Simulation summary

| compound | space group | case | functional | remark | shortest Ag–Al bond length, q = -1 [Å] |
|---|---|---|---|---|---|
| AlSb | F-43m | interstitial Ag | DD-RSH-CAM | the guest may have taken a host atom's site | 2.54 |